r2SCAN+rVV10 predicts that the neutral point defect Hf<sub>Ga</sub> (12-fold site) in Hf<sub>3</sub>Co<sub>2</sub>Ga<sub>4</sub> (P3, #143) (27-atom cell) has a density of states within about 0.4 eV of the Fermi energy of 0.447 states/eV per atom.
HSE12 gives the point defect Ag<sub>Zn</sub> in Y<sub>2</sub>CuZnAs<sub>2</sub>O<sub>2</sub> (P-4m2, #115) (1 in 4) a density of states within about 0.4 eV of the Fermi energy of 0.148 states/eV per atom.
rMS-RPBEl predicts that W<sub>2</sub>TiMoSi<sub>4</sub> (Pmm2, #25) has a density of states within about 0.4 eV of the Fermi energy of 0.487 states/eV per atom.
TASK gives the point defect Zn<sub>Pt</sub> in NbPtSi (Pnma, #62) (1 in 8) a density of states within about 0.4 eV of the Fermi energy of 0.428 states/eV per atom.